DFT results

Crystal, Space group, Functional, Volume per atom [Å³/atom]
Cu2Ge4SbAs5, "Cm, monoclinic", DFT-HSE06, 23.0